DFT results

The band of the antisymmetric Mo-C stretch of C bonded to Mo and O (mixed with the skeletal bend at Mo bonded to five C and O; skeletal bend at C bonded to Mo and O; the lower in wavenumber of 2 such; one mode per cell) at the reacting site after the step Mo(CO)6 → Mo(CO)5* + CO on hydroxylated (1̄11) face of monoclinic-phase HfO₂ with singly coordinated OH at 2.3 nm⁻² and bridging OH at 2.3 nm⁻² (simulation cell of 1.3 nm²) was studied in rev-vdW-DF2 (remark: the product may have lower forms), where its bond length averaged over the stretching bonds equals 2.062 Å. Within r2SCAN+rVV10, the band of the symmetric Ge-H stretch of GeH3 bonded to Ge (one mode per cell) at the reacting site after the step GeH4(g) + Cl* → GeH3* + HCl(g) (at a surface Ge atom next to Si) on Cl/Si(001)-(2×1) (simulation cell of 2.4 nm²) (remark: the product may have lower forms) is found to have a bond length averaged over the stretching bonds of 1.523 Å and a Cartesian spring constant between the bonded atoms along the internuclear axis of 16.3 eV/Å². The band of the Al-N stretch of NH bonded to Al and Hf (mixed with the motion of the slab's own bonds; one mode per cell) at the reacting site after the step N-H* + Hf(NMe2)4 → N-Hf(NMe2)3* + HNMe2 on NH₂/H-terminated AlN(101̄0) (one NH₂ on each surface Al, one H on each surface N) (simulation cell of 0.9 nm²) was studied in r2SCAN+rVV10 (remark: the product may have lower forms), where its bond length averaged over the stretching bonds equals 1.812 Å. Within rev-vdW-DF2, the band of the antisymmetric Al-O stretch of OH bonded to two Al (mixed with the skeletal bend at Al bonded to six O; bend of OH bonded to two Al; one mode per cell) at the reacting site after the step O-H* + O-HfCl3* → (O)2HfCl2* + HCl (earlier: HfCl4 binds at O-H and loses Cl as HCl) on hydroxylated α-Al2O3(0001), with 15.3 bridging OH per nm² (1.4 nm² cell) (remark: the product may have lower forms) is found to have a bond length averaged over the stretching bonds of 1.843 Å. The band of the Mo-F stretch of F bonded to Mo (one mode per cell) at the reacting site after the step MoF6 → MoF5* + F* on bare Ru(0001) (1.0 nm² cell) was studied in GGA-PBEsol (remark: the product may have lower forms), where its bond length averaged over the stretching bonds equals 1.839 Å. Within rev-vdW-DF2, the band of the Si-H stretch of SiH bonded to two Ge (one mode per cell) at the reacting site after the step Cl* + H* → HCl(g) (with both atoms from the first of two neighbouring top atoms that aren't dimerised (SiH-Cl and SiH-H); each site atom also has an outer H) on otherwise H-covered Ge(001)-2×1, with its top layer of Si (simulation cell of 2.6 nm²) (remark: the product may have lower forms) is found to have a bond length averaged over the stretching bonds of 1.506 Å. The band of the O-H stretch of OH bonded to Hf and Si (one mode per cell) at the reacting site before the step Hf-O-H* + ZrCl4 → Hf-O-ZrCl3* + HCl (earlier: HfCl4 binds at O-H and loses Cl as HCl, then H2O replaces the grafted group's Cl with OH, releasing HCl (three times)) on (101)-oriented alpha-cristobalite SiO₂ with 4.9 Q3 Si-OH surface sites per nm² (simulation cell of 1.6 nm²) was studied in rev-vdW-DF2, where its bond length averaged over the stretching bonds equals 0.979 Å. The band of the N-H stretch of NH bonded to two Si (9 modes per cell) on β-Si3N4(0001) with 6.0 F and 6.0 NH per nm² (1.5 nm² cell) was studied in rev-vdW-DF2, where its bond length averaged over the stretching bonds equals 1.023 Å. Within rev-vdW-DF2, the band of the antisymmetric N-C stretch of CH3 bonded to N (mixed with the skeletal bend at Hf bonded to three N and Si; rock of CH3 bonded to N; 3 modes per cell) at the reacting site after the step Si-H* + Hf(NMe2)4 → Si-Hf(NMe2)3* + HNMe2 on Si0.5Ge0.5(100)-(2×1), with one H on each dimer atom (1.2 nm² cell) (remark: one random arrangement of the alloy; the product may have lower forms) is found to have a bond length averaged over the stretching bonds of 1.452 Å. The band of the antisymmetric C-H stretch of CH3 bonded to C (mixed with the antisymmetric C-H stretch of CH2 bonded to C and S; the lower in wavenumber of 2 such; one mode per cell) at the reacting site after the step EtSH → SEt* + H* (EtSH dissociates at a bond to H) on pristine Cu(111) slab (simulation cell of 0.9 nm²) was studied in r2SCAN+rVV10 (remark: the product may have lower forms), where its bond length averaged over the stretching bonds equals 1.094 Å, its Cartesian spring constant between the bonded atoms along the internuclear axis equals 29.4 eV/Å² and its contrib. of named motion to band equals 62 %.